Calculated properties

crystal	symmetry	method	result
La₂AgSb	P4/mmm	r2SCAN+rVV10	La local moment 0.22 Bohr magnetons
CaY12Co6	Im-3	r²SCAN	Ca local moment 0.08 Bohr magnetons; Y local moment -0.12 Bohr magnetons; Co local moment 0.97 Bohr magnetons
CeAl₄	I4/mmm	r²SCAN	Ce local moment 0.98 Bohr magnetons
HfTi6Sn	Amm2	r²SCAN	Hf local moment -0.12 Bohr magnetons; Sn local moment -0.04 Bohr magnetons
NaBi₂MnO₆	R3	r2SCAN+U	Mn local moment 2.58 Bohr magnetons
Sr2UHfP4	P2/m	r²SCAN	U local moment 1.85 Bohr magnetons
Sc₄Co₂NiGa	R3̄m	r²SCAN	Co local moment 1.52 Bohr magnetons; Ni local moment 0.55 Bohr magnetons; Ga local moment 0.05 Bohr magnetons
KAmSiS₄	P2₁	r2SCAN+rVV10	Am local moment 5.87 Bohr magnetons